First-principles data

Calculations on TiSnS4 [P-3m1] with DFT (PBE) yield a hole effective mass (harmonic mean over directions) of 0.742 m_e.
With DFT (PBE), we obtain for Ce2TiO6 [P-3m1] (remark: doubtful) a hole effective mass (harmonic mean over directions) of 0.940 m_e.
With rVV10, we obtain for SnGe7SSe7 [Pm] (+0.75% uniaxial strain along [001]) a hole effective mass (harmonic mean over directions) of 0.392 m_e.
Calculations on a sheet of CdMnCl4 with DFT (PBE) (remark: doubtful) yield a hole effective mass (harmonic mean over directions) of 1.429 m_e.
Calculations on Pb2F2ClBr [P4mm] (+3% uniaxial strain along [100]) with DFT (PBEsol) yield a hole effective mass (harmonic mean over directions) of 1.199 m_e.
With WC, we obtain for RbPb2PBr2 [P-6m2] (remark: doubtful: the gap is so narrow that the bands may be inverted) a hole effective mass (harmonic mean over directions) of 0.422 m_e.
With DFT (PBE), we obtain for a sheet of AuCuO4Cl2 (remark: doubtful) a hole effective mass (harmonic mean over directions) of 2.702 m_e.
Calculations on tetragonal PbTiO3 [P4mm] with AM05 (remark: doubtful: it relaxed to a cell whose proportions differ from the given one's by over 8%) yield a hole effective mass (harmonic mean over directions) of 0.524 m_e.
With DFT (PBE), we obtain for KCaCO3F [P-6m2] (remark: doubtful) a hole effective mass (harmonic mean over directions) of 1.580 m_e.
Calculations on HfZrTi2O8 [C222] (biaxial ε_∥ = +2%, (100) plane) with DFT (PBE) (remark: doubtful) yield a hole effective mass (harmonic mean over directions) of 3.220 m_e.
Calculations on molybdic anhydride [Pna21] with DFT-LDA (remark: doubtful) yield a hole effective mass (harmonic mean over directions) of 3.522 m_e.
Calculations on Ga5PAs4 [R3m] with r²SCAN+D3(BJ) yield a hole effective mass (harmonic mean over directions) of 0.147 m_e.